DFT results

| formula | system | functional | remark | result |
|---|---|---|---|---|
| bare Nb(110) following sulfur adsorption, 6.5 × 10¹⁴ cm⁻² S added | reaction 1/2 S2(g) → S(surface), cell area 0.92 nm² | r2SCAN+rVV10 | this method missed its lab check | mean differential reaction energy over the range from zero to this coverage -4.12 eV; mean reaction energy between 4.3 nm⁻² and this coverage -3.50 eV |
| CO2 adsorbed on fluorinated wurtzite ZnO(10-10), with 11.9 F per nm² | coverage 0.75 per nm², intact | r2SCAN+rVV10 | the surface is metastable, as it has a lower form | d_min(O_ads···Zn_surf), nonbonded 2.60 Å; maximum change in C–O bond length upon adsorption 0.009 Å |